Relaxed structures from a DFT study of C substituting for N at the Σ5 (210)[001] symmetric tilt grain boundary in rock-salt TiN

They can include metastable forms and reference structures, such as a clean host or a free molecule. Learned potentials proposed many of the starting structures, and made any amorphous part.

A slab (CN103Ti104), relaxed in r2SCAN with the first 24 atoms held:
208
Lattice="8.4644 0 0 0 9.4634 0 0 0 37.59" pbc="T T F"
N 0.002 2.404 16.917
N 4.234 2.404 16.917
N 2.118 7.136 16.917
N 6.35 7.136 16.917
Ti 0.002 4.137 17.78
Ti 4.234 4.137 17.78
N 2.118 4.226 17.819
N 6.35 4.226 17.819
Ti 2.118 8.869 17.78
Ti 6.35 8.869 17.78
N 0.002 8.958 17.819
N 4.234 8.958 17.819
Ti 2.118 4.101 19.817
Ti 6.35 4.101 19.817
N 0.002 4.18 19.779
N 4.234 4.18 19.779
Ti 0.002 8.833 19.817
Ti 4.234 8.833 19.817
N 2.118 8.911 19.779
N 6.35 8.911 19.779
N 2.118 2.36 20.672
N 6.35 2.36 20.672
N 0.002 7.091 20.672
N 4.234 7.091 20.672
N 2.122 0.584 6.494
N 6.354 0.584 6.494
N 0.006 5.316 6.494
N 4.238 5.316 6.494
Ti 0.006 0.618 6.674
Ti 4.238 0.618 6.674
Ti 2.122 5.35 6.674
Ti 6.354 5.35 6.674
N 0.005 2.353 7.429
N 4.237 2.353 7.429
N 2.122 7.085 7.429
N 6.354 7.085 7.429
Ti 2.121 2.285 7.564
Ti 6.354 2.285 7.564
Ti 0.005 7.017 7.564
Ti 4.237 7.017 7.564
Ti 0.005 4.174 8.279
Ti 4.237 4.174 8.279
N 2.121 4.289 8.341
N 6.353 4.289 8.341
Ti 2.122 8.905 8.279
Ti 6.354 8.905 8.279
N 0.005 9.021 8.341
N 4.237 9.021 8.341
N 2.121 1.426 9.33
N 6.353 1.426 9.33
N 0.005 6.158 9.33
N 4.237 6.158 9.33
Ti 0.005 1.433 9.385
Ti 4.237 1.433 9.385
Ti 2.121 6.165 9.385
Ti 6.353 6.165 9.385
Ti 2.121 3.394 10.248
Ti 6.353 3.394 10.248
Ti 0.005 8.126 10.248
Ti 4.237 8.126 10.248
N 0.005 3.34 10.267
N 4.237 3.34 10.267
N 2.121 8.072 10.267
N 6.353 8.072 10.267
Ti 2.12 0.504 11.206
Ti 6.352 0.504 11.206
Ti 0.004 5.236 11.206
Ti 4.236 5.236 11.206
N 0.004 0.5 11.26
N 4.237 0.5 11.26
N 2.12 5.231 11.26
N 6.353 5.231 11.26
Ti 0.004 2.392 12.173
N 2.12 2.396 12.162
Ti 4.236 2.392 12.173
N 6.352 2.396 12.162
N 0.004 7.128 12.162
Ti 2.12 7.124 12.173
N 4.236 7.128 12.162
Ti 6.352 7.124 12.173
N 0.004 4.29 13.082
Ti 2.12 4.28 13.138
N 4.236 4.29 13.082
Ti 6.352 4.28 13.138
Ti 0.004 9.012 13.138
N 2.12 9.022 13.082
Ti 4.236 9.012 13.138
N 6.352 9.022 13.082
Ti 2.119 1.412 14.069
Ti 6.351 1.412 14.069
N 0.003 1.458 14.07
N 4.235 1.458 14.07
Ti 0.003 6.143 14.069
Ti 4.235 6.143 14.069
N 2.119 6.189 14.07
N 6.351 6.189 14.07
Ti 0.003 3.374 14.971
N 2.119 3.354 15.014
Ti 4.235 3.374 14.971
N 6.351 3.354 15.014
N 0.003 8.086 15.014
Ti 2.119 8.105 14.971
N 4.235 8.086 15.014
Ti 6.351 8.105 14.971
N 2.118 0.5 15.995
N 6.351 0.5 15.995
Ti 0.003 0.594 16.031
Ti 4.235 0.594 16.031
N 0.002 5.232 15.995
N 4.234 5.232 15.995
Ti 2.119 5.325 16.032
Ti 6.351 5.325 16.032
Ti 2.118 2.451 16.755
Ti 6.35 2.451 16.755
Ti 0.002 7.183 16.755
Ti 4.234 7.183 16.755
Ti 0.001 2.41 20.835
Ti 4.234 2.411 20.838
Ti 2.118 7.142 20.836
Ti 6.349 7.143 20.836
N 0.002 0.456 21.599
N 4.234 0.457 21.598
Ti 2.118 0.555 21.564
Ti 6.351 0.555 21.564
N 2.118 5.188 21.597
N 6.35 5.188 21.597
Ti 0.002 5.288 21.565
Ti 4.234 5.287 21.566
N 0.002 3.311 22.58
Ti 2.116 3.328 22.622
N 4.234 3.311 22.58
Ti 6.351 3.328 22.622
N 2.118 8.043 22.58
N 6.35 8.043 22.58
Ti 0.002 8.058 22.614
Ti 4.234 8.063 22.621
Ti 0.002 1.364 23.519
N 2.118 1.413 23.526
Ti 4.234 1.368 23.52
N 6.349 1.413 23.526
N 0.002 6.145 23.522
Ti 2.119 6.098 23.521
N 4.234 6.145 23.525
Ti 6.349 6.098 23.521
Ti 0.002 4.237 24.464
N 2.118 4.248 24.512
Ti 4.234 4.232 24.458
N 6.351 4.248 24.512
N 0.002 8.977 24.501
Ti 2.115 8.966 24.46
N 4.234 8.98 24.512
Ti 6.354 8.966 24.46
N 0.002 2.352 25.421
Ti 2.121 2.351 25.422
N 4.234 2.352 25.431
Ti 6.347 2.351 25.423
Ti 0.002 7.086 25.413
N 2.118 7.086 25.429
Ti 4.234 7.078 25.419
N 6.35 7.086 25.429
N 2.12 0.456 26.336
N 6.348 0.456 26.336
N 0.002 5.189 26.334
N 4.234 5.187 26.336
Ti 0.002 0.468 26.402
Ti 4.234 0.464 26.387
Ti 2.115 5.202 26.385
Ti 6.353 5.202 26.384
N 2.124 3.302 27.326
N 6.345 3.301 27.326
N 0.002 8.021 27.319
N 4.234 8.029 27.327
Ti 2.124 8.082 27.348
Ti 6.345 8.082 27.348
Ti 0.003 3.328 27.354
Ti 4.234 3.353 27.351
Ti 2.098 1.383 28.213
Ti 6.371 1.382 28.214
Ti 0.002 6.122 28.205
Ti 4.234 6.119 28.211
C 0.002 1.387 28.278
N 4.235 1.391 28.269
N 2.118 6.116 28.263
N 6.351 6.116 28.263
Ti 2.124 4.133 29.316
Ti 6.345 4.133 29.315
N 4.235 4.245 29.256
N 0.002 4.251 29.257
Ti 0.002 8.904 29.3
Ti 4.235 8.862 29.322
N 2.127 8.974 29.261
N 6.343 8.974 29.261
Ti 4.235 2.244 30.032
Ti 2.116 6.974 30.03
Ti 6.353 6.974 30.029
Ti 0.003 2.265 30.072
N 2.126 2.311 30.173
N 6.344 2.311 30.173
N 0.003 7.036 30.156
N 4.235 7.042 30.165
Ti 2.119 0.576 30.927
Ti 6.35 0.576 30.927
Ti 0.001 5.308 30.925
Ti 4.236 5.309 30.923
N 0.003 0.542 31.115
N 4.235 0.539 31.104
N 2.115 5.277 31.101
N 6.355 5.277 31.102

A slab (CN103Ti104), relaxed in r2SCAN with the first 24 atoms held:
208
Lattice="8.4644 0 0 0 9.4634 0 0 0 37.59" pbc="T T F"
N 0.002 2.404 16.917
N 4.234 2.404 16.917
N 2.118 7.136 16.917
N 6.35 7.136 16.917
Ti 0.002 4.137 17.78
Ti 4.234 4.137 17.78
N 2.118 4.226 17.819
N 6.35 4.226 17.819
Ti 2.118 8.869 17.78
Ti 6.35 8.869 17.78
N 0.002 8.958 17.819
N 4.234 8.958 17.819
Ti 2.118 4.101 19.817
Ti 6.35 4.101 19.817
N 0.002 4.18 19.779
N 4.234 4.18 19.779
Ti 0.002 8.833 19.817
Ti 4.234 8.833 19.817
N 2.118 8.911 19.779
N 6.35 8.911 19.779
N 2.118 2.36 20.672
N 6.35 2.36 20.672
N 0.002 7.091 20.672
N 4.234 7.091 20.672
N 2.122 0.585 6.494
N 6.354 0.585 6.494
N 0.006 5.317 6.494
N 4.238 5.317 6.494
Ti 0.005 0.619 6.674
Ti 4.238 0.619 6.674
Ti 2.122 5.351 6.674
Ti 6.354 5.351 6.674
N 0.005 2.354 7.429
N 4.237 2.354 7.429
N 2.121 7.086 7.429
N 6.354 7.086 7.429
Ti 2.121 2.287 7.564
Ti 6.353 2.287 7.564
Ti 0.005 7.018 7.564
Ti 4.237 7.018 7.564
Ti 0.005 4.175 8.279
Ti 4.237 4.175 8.279
N 2.121 4.29 8.341
N 6.353 4.29 8.341
Ti 2.122 8.906 8.279
Ti 6.354 8.906 8.279
N 0.005 9.022 8.341
N 4.237 9.022 8.341
N 2.121 1.427 9.33
N 6.353 1.427 9.33
N 0.005 6.159 9.33
N 4.237 6.159 9.33
Ti 0.005 1.434 9.385
Ti 4.237 1.434 9.385
Ti 2.121 6.166 9.385
Ti 6.353 6.166 9.385
Ti 2.121 3.396 10.248
Ti 6.353 3.396 10.248
Ti 0.005 8.127 10.248
Ti 4.237 8.127 10.248
N 0.005 3.341 10.267
N 4.237 3.341 10.267
N 2.121 8.073 10.267
N 6.353 8.073 10.267
Ti 2.12 0.505 11.206
Ti 6.352 0.505 11.206
Ti 0.004 5.237 11.206
Ti 4.236 5.237 11.206
N 0.004 0.5 11.26
N 4.236 0.5 11.26
N 2.12 5.232 11.26
N 6.353 5.232 11.26
Ti 0.004 2.393 12.173
N 2.12 2.397 12.162
Ti 4.236 2.393 12.173
N 6.352 2.397 12.162
N 0.004 7.128 12.162
Ti 2.12 7.125 12.173
N 4.236 7.128 12.162
Ti 6.352 7.125 12.173
N 0.004 4.291 13.082
Ti 2.12 4.281 13.138
N 4.236 4.291 13.082
Ti 6.352 4.281 13.138
Ti 0.004 9.012 13.138
N 2.12 9.023 13.081
Ti 4.236 9.012 13.138
N 6.352 9.023 13.081
Ti 2.119 1.412 14.069
Ti 6.351 1.412 14.069
N 0.003 1.458 14.07
N 4.235 1.458 14.07
Ti 0.003 6.144 14.069
Ti 4.235 6.144 14.069
N 2.119 6.19 14.07
N 6.351 6.19 14.07
Ti 0.002 3.374 14.971
N 2.119 3.355 15.014
Ti 4.235 3.374 14.971
N 6.351 3.355 15.014
N 0.003 8.086 15.014
Ti 2.119 8.106 14.971
N 4.235 8.086 15.014
Ti 6.351 8.106 14.971
N 2.118 0.5 15.995
N 6.35 0.5 15.995
Ti 0.003 0.594 16.032
Ti 4.235 0.594 16.031
N 0.002 5.232 15.995
N 4.234 5.232 15.995
Ti 2.119 5.326 16.032
Ti 6.351 5.326 16.032
Ti 2.118 2.451 16.755
Ti 6.35 2.451 16.755
Ti 0.002 7.183 16.755
Ti 4.234 7.183 16.755
Ti 0.002 2.41 20.836
Ti 4.234 2.41 20.836
Ti 2.118 7.142 20.836
Ti 6.35 7.142 20.836
N 0.002 0.456 21.598
N 4.234 0.456 21.598
Ti 2.118 0.555 21.563
Ti 6.35 0.555 21.562
N 2.118 5.188 21.598
N 6.35 5.188 21.598
Ti 0.002 5.286 21.563
Ti 4.234 5.286 21.563
N 0.002 3.311 22.579
Ti 2.118 3.329 22.622
N 4.234 3.311 22.579
Ti 6.35 3.329 22.622
N 2.118 8.043 22.578
N 6.35 8.042 22.579
Ti 0.002 8.06 22.622
Ti 4.234 8.06 22.622
Ti 0.001 1.367 23.52
N 2.118 1.413 23.524
Ti 4.234 1.367 23.52
N 6.35 1.413 23.524
N 0.002 6.144 23.523
Ti 2.118 6.099 23.52
N 4.234 6.144 23.523
Ti 6.35 6.098 23.52
Ti 0.003 4.235 24.457
N 2.118 4.246 24.511
Ti 4.234 4.235 24.457
N 6.35 4.246 24.512
N 0.003 8.978 24.511
Ti 2.118 8.966 24.456
N 4.234 8.978 24.511
Ti 6.351 8.968 24.456
Ti 2.118 2.345 25.422
Ti 6.351 2.347 25.423
N 0.002 2.352 25.43
N 4.234 2.352 25.43
Ti 0.001 7.079 25.422
N 2.118 7.083 25.425
Ti 4.236 7.079 25.422
N 6.35 7.083 25.427
N 2.118 0.458 26.337
N 6.35 0.456 26.333
N 0.002 5.185 26.333
N 4.234 5.185 26.333
Ti 0.003 0.463 26.386
Ti 4.233 0.462 26.386
Ti 2.118 5.195 26.386
Ti 6.35 5.192 26.386
N 2.118 3.3 27.328
N 6.35 3.296 27.328
Ti 0.002 3.351 27.349
Ti 4.235 3.351 27.349
N 0.002 8.028 27.322
N 4.234 8.028 27.322
Ti 2.119 8.086 27.337
Ti 6.351 8.082 27.339
Ti 2.118 1.392 28.223
Ti 6.351 1.385 28.208
Ti 0.006 6.116 28.206
Ti 4.231 6.116 28.206
N 0.001 1.382 28.262
N 4.236 1.382 28.262
N 2.119 6.125 28.253
N 6.351 6.113 28.259
N 6.351 8.975 29.247
Ti 2.119 4.136 29.322
Ti 6.351 4.128 29.319
N 0 4.244 29.256
N 4.237 4.244 29.256
Ti 0.005 8.863 29.309
Ti 4.233 8.863 29.309
N 2.119 8.977 29.251
Ti 0.009 2.236 30.038
Ti 4.228 2.236 30.038
Ti 2.119 6.983 30.023
Ti 6.351 6.971 30.023
C 2.119 2.307 30.218
N 6.351 2.304 30.167
N 0 7.04 30.154
N 4.238 7.04 30.155
Ti 6.351 0.568 30.915
Ti 0.008 5.311 30.919
Ti 4.229 5.311 30.919
Ti 2.119 0.533 30.957
N 4.254 0.515 31.089
N 8.448 0.515 31.089
N 2.119 5.305 31.101
N 6.351 5.275 31.096
